YbHgPb (P63/mmc)
functional: r2SCAN
Im ε_inter at ħω = 3 eV: 13
Im ε_inter at ħω = 5 eV: 4.5

Mg6PtAu2 (Immm)
functional: r2SCAN
Im ε_inter at ħω = 3 eV: 3.4
Im ε_inter at ħω = 5 eV: 2.8

YBi2O4Te (P4/mmm)
functional: r2SCAN
Im ε_inter at ħω = 3 eV: 1.6
Im ε_inter at ħω = 5 eV: 9.1

SrCo4Si6 (I-42m)
functional: r2SCAN
Im ε_inter at ħω = 3 eV: 19
Im ε_inter at ħω = 5 eV: 11

Y2RhPd (P4/mmm)
functional: r2SCAN
Im ε_inter at ħω = 0.5 eV: 40
Im ε_inter at ħω = 0.75 eV: 32
Im ε_inter at ħω = 1 eV: 25
Im ε_inter at ħω = 1.25 eV: 19
Im ε_inter at ħω = 1.5 eV: 13
Im ε_inter at ħω = 2 eV: 7.8

Hf3Ti2Ge3 (P63/mcm)
functional: r2SCAN
Im ε_inter at ħω = 0.5 eV: 44
Im ε_inter at ħω = 0.75 eV: 34
Im ε_inter at ħω = 1 eV: 24
Im ε_inter at ħω = 1.25 eV: 21
Im ε_inter at ħω = 1.5 eV: 18
Im ε_inter at ħω = 2 eV: 23

Li2CaSn (Fm-3m)
functional: r2SCAN
Im ε_inter at ħω = 0.5 eV: 7.4
Im ε_inter at ħω = 0.75 eV: 7.7
Im ε_inter at ħω = 1 eV: 8.0
Im ε_inter at ħω = 1.25 eV: 8.2
Im ε_inter at ħω = 1.5 eV: 8.7
Im ε_inter at ħω = 2 eV: 11

LaRuAl3 (P63/mmc)
functional: r2SCAN
Im ε_inter at ħω = 0.5 eV: 31
Im ε_inter at ħω = 0.75 eV: 35
Im ε_inter at ħω = 1 eV: 26
Im ε_inter at ħω = 1.25 eV: 31
Im ε_inter at ħω = 1.5 eV: 23
Im ε_inter at ħω = 2 eV: 18

BaAu2Bi2 (I4/mmm)
functional: r2SCAN+rVV10
Im ε_inter at ħω = 3 eV: 15
Im ε_inter at ħω = 5 eV: 7.6

La4YS4 (I4/m)
functional: r2SCAN+rVV10
Im ε_inter at ħω = 3 eV: 4.6
Im ε_inter at ħω = 5 eV: 3.3

WMo4Cr (P4/mmm)
functional: r2SCAN
Im ε_inter at ħω = 0.5 eV: 45
Im ε_inter at ħω = 0.75 eV: 82
Im ε_inter at ħω = 1 eV: 53
Im ε_inter at ħω = 1.25 eV: 33
Im ε_inter at ħω = 1.5 eV: 29
Im ε_inter at ħω = 2 eV: 29

LaMgCu (C2/m)
functional: r2SCAN
Im ε_inter at ħω = 3 eV: 8.3
Im ε_inter at ħω = 5 eV: 5.9